DFT results

Compound	Space group	Functional	Re(ε) at 633 nm	Imaginary permittivity ε″ at 633 nm
InSc3CN	#164	r²SCAN	-1.1	13
AgLi2Ge	#166	r²SCAN	-7.3	6.9
YCaSi3	#63	r²SCAN	-3.4	16
ZnCuNiHf	#216	r²SCAN	-1.8	15
Rh3Hf5	#123	r²SCAN	0.21	20
IrNiLa2	#11	r²SCAN	-1.0	26
Sr2CuIn	Amm2	r²SCAN	-5.5	7.0
Ni5Cu2Ga	I4/mmm	r²SCAN	-13	21
Cu6Pt5Pd	#10	r²SCAN	-12	17
Hf4InN2S	#187	r²SCAN	0.90	20
Y3Bi2Te	Immm	r2SCAN+rVV10	11	8.0
Ti2CrNi	Fm-3m	r²SCAN	-1.5	22